## ScCu2Zn10 [Fmmm]
r²SCAN results
shear modulus μ: 50.1 GPa
Young's modulus: 130 GPa
ν: 0.29
density: 7.41 g/cm³
bulk modulus (K): 105 GPa
elastic anisotropy (universal index): 0.33

## Ca2Cu2US5 [No. 12]
r²SCAN results
formation energy from the elements: -1.6 eV/atom

## LaCuZnFeO6 [Pc]
r²SCAN+U results
calculated direct-gap volume deformation potential a$_V$: 5.69 eV
volume dependence of the magnetic moment, ∂ln m/∂ln V: -0.22
bulk modulus (K): 111 GPa

## Cs2KPaF8 [I-4m2]
r²SCAN results
calculated energy band gap: 5.1 eV